Calculations on SiH$_3$N(CH$_3$)$_2$* → SiH$_2$N(CH$_3$)$_2$* + H* on the Si-terminated NiSi$_2$(111) surface with RPBE//rev-vdW-DF2 (remark: not checked against measurements) yield a surface reaction energy ΔE, each adsorbate in its own cell of -0.47 eV.